{"formula": "bixbyite In2O3", "sg": "Ia-3", "case": "Mg on In's site next to a vacancy of O, on the In site with 6 O neighbours at a mean 2.19 Å, net spin 1 μB at charge +2 and 0 μB at charge +1, in a metastable form at charge +1", "xc": "DD-r2SCAN", "remark": "such barriers missed their lab check, and real ones can be far lower", "classical capture barrier from the configuration-coordinate curves (electron capture at charge +2) [eV]": 0.31}
{"formula": "monoclinic HfO₂", "case": "carbon on the oxygen site neighboring lanthanum on the hafnium site, on O bonded to 4 Hf at 2.20 Å on average, magnetization 0 μB per cell at charge -1 and 1 μB per cell at charge -2, not the lowest-energy form at charge -1", "xc": "HISS", "remark": "a lower electronic state was found; the host also self-traps holes; such barriers missed their lab check, and real ones can be far lower", "classical capture barrier from the configuration-coordinate curves (hole capture at charge -2) [eV]": 1.56, "Marcus capture barrier (hole capture at charge -2) [eV]": 1.44}
{"formula": "monoclinic O₂Zr", "case": "strontium on the zirconium site, M_tot = 1 μ_B at q = +1, M_tot = 0 μ_B at q = 0", "xc": "HISS", "remark": "the same atoms are lower as another defect; the host also self-traps holes; such barriers missed their lab check, and real ones can be far lower", "classical capture barrier from the configuration-coordinate curves (hole capture at charge 0) [eV]": 0.01, "Marcus capture barrier (hole capture at charge 0) [eV]": 0.01}
{"formula": "α-quartz SiO2", "sg": "P3221", "case": "F on O's site next to Hf on Si's site, net spin 1 μB at charge 0 and 0 μB at charge -1, in a metastable form at charge 0", "xc": "r2SCAN", "remark": "one charge is never the lowest (negative U); it has rearranged away from the named sites; one vibration describes it poorly; such barriers missed their lab check, and real ones can be far lower", "classical capture barrier from the configuration-coordinate curves (electron capture at charge 0) [eV]": 0.00, "Marcus capture barrier (electron capture at charge 0) [eV]": 0.04, "classical capture barrier from the configuration-coordinate curves (hole capture at charge -1) [eV]": 1.31, "Marcus capture barrier (hole capture at charge -1) [eV]": 0.15}